Computed values

[a collision-limit estimate on ωB97M-V//PBE0-D3(BJ)] gas-phase reaction La(OtBu)3 → La(OtBu)2 + OtBu (remark: not checked against measurements): log₁₀ of the upper-bound high-pressure-limit rate coefficient in s⁻¹ at 200 °C = -31.1, log₁₀ of the upper-bound high-pressure-limit rate coefficient in s⁻¹ at 300 °C = -22.2, log₁₀ of the upper-bound high-pressure-limit rate coefficient in s⁻¹ at 400 °C = -15.9
[LC-ωPBE-D3(BJ)/SMD//B3LYP-D4] aqueous-phase oxidation of Ga(OH)2(H2O)-AsH2 (a model cluster for GaAs) with H2O2 at the Ga-As bond, oxidation via a stepwise pathway, no additional explicit solvent water, etchant at 1 M (remark: this method missed its lab check; the change with temperature is unreliable; B3LYP-D4 and ωB97M-V disagree, so the saddle may be misplaced; the metal has fewer neighbors than in many solids, so may react far more easily than its film; the metal may hold too few waters; ωB97M-V's barriers on metals are below measured ones): log10 of the pseudo-first-order Eyring rate constant per bond in s⁻¹ at 80 °C and 1 mol/L etchant = -10.0
[LAK on r2SCAN geometries] non-crystalline InGaZnO4 formed by cooling at 3 kelvin per picosecond, O atom (bonded to 1 In, 2 Ga and 1 Zn; 2.89 Å from the defect) at an O vacancy holding two H (charge 0; as two H on metals; the missing O was bonded to 1 In, 1 Ga and 1 Zn; nearest metals Zn at 2.1 Å, In at 2.1 Å, Zn at 2.7 Å, Ga at 3.0 Å and Ga at 3.1 Å) (remark: such values missed their lab check; a learned potential made the glass; the sign means little, as η is near 1): C_Q(¹⁷O) = -2.72 MHz
[rev-vdW-DF2] SiHF3 on the Si-terminated (10-12) surface of TaSi2 (remark: this method missed its lab check; some starts fell apart, so it may be short-lived): ΔE_ads (negative for stable adsorption) = -0.24 eV, formation energy referenced to gas-phase HF, SiH4 and H2 = -4.15 eV
[transition-state theory on rev-vdW-DF2//r2SCAN+rVV10] amorphous SiO2 with 4.1 OH per nm², MoO2Cl2 adsorbed on a full inhibitor layer of pinacolborane (bound by HBpin + H* → BC6H12O2* + H2; 2.8 per nm²), less one molecule per cell,, 1.45 nm² cell (remark: not checked against measurements; one patch of a glass that a learned potential made; the slab has a lower form; with estimated vibrations): 250 °C rate constant for desorption as the intact molecule, as log10(k/s⁻¹) = 12.9
[HSE06 on r2SCAN geometries] amorphous 1:1:2 indium-gallium-zinc oxide, O atom (bonded to 1 In and 3 Zn at 1.94 to 2.25 Å), defect-free, melt-quenched sample 3 (remark: such values missed their lab check; a learned potential made the glass): C_Q(¹⁷O) = -1.59 MHz
[r2SCAN+rVV10] R-type MoS2 homobilayer switching from AbA BcB to AbA CaC stacking by interlayer sliding, layers pressed together at 4 GPa, registry given from bottom to top, anions as capital letters (remark: this method missed its lab check): Frenkel–Kontorova width of a shear-type domain wall = 2.62 nm
[detailed balance with unit sticking on r2SCAN+rVV10//rev-vdW-DF2] Ru(PF3)5 adsorbed on Ru(0001) (remark: the same calculation in rev-vdW-DF2 missed its lab check on binding energies): log10 of the thermal desorption rate constant k_des in s⁻¹ at 200 °C = 10.3, log10 of the thermal desorption rate constant k_des in s⁻¹ at 300 °C = 11.5, log10 of the thermal desorption rate constant k_des in s⁻¹ at 400 °C = 12.4